Calculated properties

Ti₂N₂O [Cmc2₁, No. 36], (100)-plane biaxial strain: -2% / rSCAN / energy relative to the unstrained cell: 4.191 meV/atom / mean in-plane stress, positive in tension: -1.952 GPa